DFT results

Q: What does rev-vdW-DF2 give for an acac adlayer on Al/Ni-terminated NiAl(110) (1.64 nm² cell, acac: acetylacetonate)?
A: The work function Φ at 0.6 nm⁻² is 4.34 eV, the layer-averaged Bader charge of the adsorbates at a surface density of 0.6 nm⁻² is -2.07 e, the work function Φ at 1.2 nm⁻² is 3.70 eV, the layer-averaged Bader charge of the adsorbates at a surface density of 1.2 nm⁻² is -0.99 e, the work function Φ at 1.8 nm⁻² is 3.40 eV and the layer-averaged Bader charge of the adsorbates at a surface density of 1.8 nm⁻² is -1.00 e.

Task: estimate the ωB97M(2)//PBE0-D3(BJ) result for the gas-phase reaction InH2(vinyl) → InH3 + C2H2 (remark: not checked against measurements).
Answer: reaction enthalpy change, ΔH$_{rxn}$ (298 K) 155.6 kJ mol⁻¹

Task: estimate the r2SCAN+rVV10 result for the reaction SiMe3(NHSiMe3) → hmds* + H* (by N-H scission, opening one of the surface's Si-N bonds; SiMe3(NHSiMe3) = hexamethyldisilazane) on amorphous Si3N4 with 4.3 NH2 and 4.3 NH per nm² (1.16 nm² cell) (remark: one patch of a glass that a learned potential made; the saddle covers only part of the step; the slab has a lower form).
Answer: d$_{TS}$(H–N) of the bond formed in the reaction 1.01 Å, d$_{TS}$(N–Si) of the bond formed in the reaction 2.71 Å, N–H separation at the saddle point for the bond that breaks 2.38 Å, N–Si separation at the saddle point for the bond that breaks 1.87 Å and minimum possible magnitude of the transition state's imaginary frequency 85 cm⁻¹

Task: estimate the HISS result for an undercoordinated Si atom with two Si neighbours and one O neighbour near the interface of an Al-doped HfO$_2$/SiO$_2$ stack on Si(001) (0.6 Å beneath the top (001) surface of Si in contact with SiO$_2$, interface 1) (remark: one site in one model; one charge is only metastable; the same calculation in HSE06 failed its lab check).
Answer: thermodynamic transition level ε(0/-1) relative to the Si valence band maximum 1.56 eV

Q: What does r2SCAN+rVV10//rev-vdW-DF2 give for the Cl-loss step TiNCl(a) → TiN(a) + Cl(a) on the N/Ti-terminated TiN(100) slab (remark: this method puts whole depositions too far uphill)?
A: The reaction energy with each species adsorbed separately is 1.22 eV.

Task: estimate the scalar-relativistic Hartree-Fock result for a free pair of neutral cadmium and iridium atoms (most stable electronic state found, E = 0 for the dissociated atoms) (remark: not checked against measurements; lacks spin-orbit coupling, which matters here).
Answer: V(r = 1.8 Å) 11.09 eV, V(r = 2 Å) 4.618 eV, V(r = 2.2 Å) 1.710 eV and V(r = 2.4 Å) 0.480 eV

Q: What does HSE06 ΔSCF on r2SCAN geometries give for the metal atom (of those within 4 Å) whose 1s level changes most at an O vacancy (charge +2) in In-Zn-O in the amorphous phase (In:Zn at. ratio 1:1) (remark: not checked against measurements; a learned potential made the glass; some sites include a lasting rearrangement of the glass)?
A: The Zn 2p binding energy shift scatter (1σ, 9 sites where the selected atom is Zn) is 0.34 eV.

Task: estimate the LAK on r2SCAN geometries result for beta-Ga$_2$O$_3$ (C2/m) containing 1.6×10²¹ cerium atoms per cubic centimeter in place of 4.17% of its gallium atoms (charge-neutral periodic doping, site bonded to 6 oxygen atoms, cell fixed to the undoped r2SCAN lattice, dopant site symmetry m, no spin-orbit interaction) (remark: the same calculation in HSE06 missed its lab check; dopant states pin the Fermi level, so the carrier count is an estimate).
Answer: calculated E$_g$(doped) − E$_g$(undoped), taken between host-like band edges 0.189 eV

Q: What does RPBE//rev-vdW-DF2 give for the reaction SiHCl* → SiCl* + H* on Cu(111) (remark: not checked against measurements)?
A: The reaction energy with each species adsorbed separately is -0.11 eV.

Q: What does RPBE//rev-vdW-DF2 give for the splitting of SiCl$_2$N(CH$_3$)$_2$* into N(CH$_3$)$_2$* and SiCl$_2$* on the C54-TiSi$_2$(111) surface with silicon as the outermost layer?
A: The energy barrier for the surface reaction from the adsorbed initial state is 0.56 eV.

Task: estimate the a mean-field microkinetic model on r2SCAN+rVV10//rev-vdW-DF2 (worse than guessing on published processes) result for thermal ALD of IrSi on its own Si-terminated (011) face (lattice constants c > a > b) with the Ir[MeC(NMe)2](CO)$_2$ half-cycle followed by the SiH$_4$ half-cycle (doses: 10 Pa for 2 s then 100 Pa for 10 s, with 5 s purges, Me-amd: N,N'-dimethylacetamidinate) (remark: this model missed its lab check; growth from the precursor alone may be false; the precursor already loosens a ligand as it lands; the model has no sink for the precursor's carbon, so any that stays limits growth; unlimited, CVD-like growth from an endless supply of gas, off the film's composition, with solid SiC favoured).
Answer: net Ir gain per ALD cycle at a substrate temperature of 300 °C 1.1 atoms/nm² and net Si gain per ALD cycle at a substrate temperature of 300 °C 1.8 atoms/nm²

Q: What does HSE06 on r2SCAN geometries give for a Zn atom (neighbours O at 1.99, 1.99, 1.99 and 2.00 Å; nearest metal Zn at 2.81 Å; 4.59 Å from the defect) at an O vacancy (charge +1; the missing O was bonded to 1 In, 1 Ga and 2 Zn; nearest metals Ga at 1.9 Å, Zn at 2.3 Å, In at 2.4 Å, Zn at 2.4 Å and In at 3.6 Å) in InGaZnO$_4$ in the amorphous state (remark: a learned potential made the glass; it may ionize in a larger cell; this form is never the stable one in HSE06)?
A: The s-channel spin population in the atom's projector augmented-wave sphere is 0.004 electrons, the p contribution to the atom's net spin in its projector augmented-wave (PAW) sphere is 0.003 electrons and the d-projected spin population within the atomic PAW sphere is 0.001 electrons.

Task: estimate the LAK on r2SCAN geometries result for Si (Fd-3m) with C on 0.463% of the Si sites (2.3×10²⁰ cm⁻³) (periodic array of neutral dopants, at the undoped r2SCAN lattice, no spin-orbit coupling) (remark: not checked against measurements).
Answer: free-carrier-to-dopant ratio n$_{free}$/N$_{dop}$ (carriers in host bands) 0.00

Q: What does LAK give for CaPb$_3$ (space group #221) (geometry optimized at the r²SCAN level) (remark: the lattice has imaginary phonons at 295 K in one or more functionals)?
A: The average carrier speed at the Fermi level is 9.91 ×10⁵ m/s.

Q: What does LC-ωPBE-D3(BJ)/SMD//B3LYP-D4 with no outer waters give for the aqueous conversion of [B(C4H4O6)(OH)] (trigonal planar, singlet, ligand bound by 2 alcohol O, protonated at carboxyl O ×2) to [B(C4H4O6)(OH)(H2O)] (tetrahedral, singlet, ligand bound by 1 alcohol O and 1 carboxyl O, protonated at alcohol O and carboxyl O) (balanced by liquid water; ligand, in any protonation state: L-tartrate) (remark: not checked against measurements)?
A: The ΔG°(25 °C) is 6.7 kJ mol⁻¹.

Q: What does PBEsol (partly with r2SCAN force constants) + T-matrix and Boltzmann transport give for a substitutional rhenium impurity at the germanium site in zinc-blende GeSi (space group #216) (modeled as ordered, q = -1 defects at 1E20/cm³, no phonon scattering by electrons or holes) (remark: the same calculation in r2SCAN missed its lab check on dopants that give free carriers; the real, disordered material conducts heat much less well)?
A: The thermal conductivity (lattice part, 200 K) is 59.7 W m⁻¹ K⁻¹, the thermal conductivity (lattice part, 400 K) is 34.8 W m⁻¹ K⁻¹ and the thermal conductivity (lattice part, 600 K) is 25.6 W m⁻¹ K⁻¹.

Q: What does ωB97X-D3(BJ) give for gaseous ZnMe(NC4H8)⁻ (doublet, anion of: methyl(pyrrolidino)zinc) (remark: the ion is at best metastable)?
A: The zero point energy (ZPE) is 4.134 eV.

Task: estimate the HSE06 on r2SCAN geometries result for an O atom (bonded to 3 In; 2.63 Å from the defect) at interstitial H (charge -1; as H on metal; nearest metals In at 1.9 Å, In at 1.9 Å, In at 2.4 Å, Zn at 2.7 Å and In at 3.0 Å) in amorphous oxide with a metal composition of In:Ga:Zn = 10:1:1 (remark: such values missed their lab check; a learned potential made the glass; usually not the lowest form at this charge).
Answer: ¹⁷O quadrupole coupling constant (C_Q) 4.75 MHz

Q: What does harmonic transition-state theory on RPBE//rev-vdW-DF2 give for the reaction Al(Me-amd)* → Al* + Me-amd* on Rh(111) (Me-amd: N,N'-dimethylacetamidinate)?
A: The log10(k$_1$/s⁻¹), forward step, T = 200 °C is -6.9, the log10(k$_1$/s⁻¹), forward step, T = 300 °C is -3.9, the log10(k$_1$/s⁻¹), forward step, T = 400 °C is -1.8 and the log10 of the reverse reaction rate per site in s⁻¹ at unit coverages and 300 °C is 9.7.

Task: estimate the HSE06 result for a vacancy–vacancy defect pair (V$_{In}$–V$_{P}$) in zinc-blende InP (space group #216) (charge +1, spin 1/2, about Cs symmetry, nucleus: P with 4 In at 2.55 to 2.57 Å, 4.07 Å from the atom with the most spin) (remark: the isotropic part lacks core polarization).
Answer: ³¹P isotropic hyperfine interaction a$_{iso}$ 27.1 MHz and dipolar ³¹P hyperfine coupling T (A∥ = A$_{iso}$ + 2T) 15.2 MHz

Q: What does r²SCAN give for a Ga atom (bonded to 4 O; to 5 O without the defect; 2.85 Å from the defect) at interstitial H (charge +1; as a hydroxyl; nearest metals Ga at 2.4 Å, In at 2.7 Å, In at 2.7 Å, Ga at 2.9 Å and Ga at 3.1 Å) in amorphous oxide with a metal composition of In:Ga:Zn = 4:1:1 (remark: not checked against measurements; a learned potential made the glass; without the cell's charged background, about 0.2 eV higher per unit of positive charge; with the core hole its sign may differ)?
A: The initial-state Ga 1s binding energy relative to the average for gallium in the defect-free film is -0.09 eV and the defect-induced initial-state shift in the Ga 1s binding energy of the same atom is 0.07 eV.

Q: What does HSE06 on r2SCAN geometries give for an O atom (bonded to 3 In and 1 Zn at 2.11 to 2.22 Å) in amorphous oxide with a metal composition of In:Ga:Zn = 2:1:2 (defect-free, melt-quenched sample 3) (remark: such values missed their lab check; a learned potential made the glass)?
A: The ¹⁷O quadrupole coupling constant (C_Q) is 3.50 MHz.

Task: estimate the ωB97M-V//ωB97X-D3(BJ) result for the gas-phase ion-pair formation e⁻ + SnF4(SMe2) → SnF3(SMe2)⁺ + F⁻ + e⁻ (remark: not checked against measurements).
Answer: thermodynamic energy threshold E$_{thr}$ at 0 K 8.75 eV

Task: estimate the a collision-limit estimate on PBE0-D3(BJ) result for the gas-phase reaction TaHF4 → TaF4 + H (remark: not checked against measurements).
Answer: upper-limit estimate of log10(k$_∞$ / s⁻¹) at T = 200 °C -13.9, upper-limit estimate of log10(k$_∞$ / s⁻¹) at T = 300 °C -8.6 and upper-limit estimate of log10(k$_∞$ / s⁻¹) at T = 400 °C -4.8